First-principles data

We ran GGA-PBEsol on Ni<sub>3</sub>O<sub>6</sub>Pt (R3) and found that its maximum atom-resolved spin moment is 1.258 Bohr magnetons.

We ran HSE on a (110) slab of Cs<sub>2</sub>F<sub>6</sub>RuTl (Fm-3m) (6.5 Å film) and found that its maximum atom-resolved spin moment is 0.716 Bohr magnetons.

When Ba<sub>3</sub>NiO<sub>9</sub>Sb<sub>2</sub> (P-3m1) is calculated with r²SCAN, the maximum atom-resolved spin moment is 1.710 Bohr magnetons.

When Na2AuCoO4 (Amm2) is calculated with r2SCAN+rVV10 (remark: not the ground state), the maximum atom-resolved spin moment is 1.617 Bohr magnetons.

When a (11-20) slab of CrLiSe<sub>2</sub> (R-3m) (14.6 Å film) is calculated with HSE, the maximum atom-resolved spin moment is 3.205 Bohr magnetons.

We ran r2SCAN+D3(BJ) on a 2D sheet of HoIS (Pmmn) (1 layer) and found that its maximum atom-resolved spin moment is 3.962 Bohr magnetons.

When Ag<sub>2</sub>F<sub>6</sub>Ir (P-31m) is calculated with HSE, the maximum atom-resolved spin moment is 0.773 Bohr magnetons.

When AsBiMnO<sub>5</sub> (P-1) is calculated with r2SCAN+rVV10, the maximum atom-resolved spin moment is 4.340 Bohr magnetons.